Task: estimate the GW (G₀W₀@r²SCAN) result for HfAuAl (F-43m) (start: r²SCAN).
Answer: computed bandgap 0.87 eV

Q: What does r2SCAN give for BaHfB<sub>2</sub>O<sub>6</sub> (R-3, #148)?
A: The density ρ is 5.53 g/cc, the decomposition energy (negative if stable) is -38 meV atom⁻¹ and the cohesive energy per atom is 6.99 eV/atom.

Q: What does r2SCAN give for CuMn<sub>3</sub>CsAs<sub>3</sub> (Pmm2, #25)?
A: The density ρ is 5.34 g/cc, the cohesive energy per atom is 3.33 eV/atom and the Fermi-level density of states is 0.282 per eV per atom.

Q: What does PBE give for V3S (I-42m)?
A: The ΔH<sub>f</sub> is -0.55 eV/atom.

Q: What does r2SCAN give for BaCl<sub>2</sub>O<sub>4</sub> (Pmn2<sub>1</sub>, #31)?
A: The net magnetization is 0.00 μB per atom.

Q: What does r2SCAN give for CrK<sub>3</sub>As<sub>2</sub> (Ibam, #72)?
A: The largest local moment is 3.17 Bohr magnetons, the saturation magnetization is 0.18 T, the absolute spin polarisation at the Fermi level is 100 % and the E(lowest non-FM order) − E(FM) is 5.1 meV per magnetic atom.

Q: What does r²SCAN linear response, Monte Carlo give for Tc<sub>2</sub>MnCaO<sub>6</sub> (R3, #146)?
A: The T<sub>C</sub> (linear response) is 537 K.

Q: What does r²SCAN+rVV10 give for MnBi<sub>2</sub>Te<sub>3</sub>I<sub>2</sub> (R-3m, #166)?
A: The density ρ is 6.56 g/cc, the decomposition energy (negative if stable) is 15 meV atom⁻¹ and the cohesive energy per atom is 2.83 eV/atom.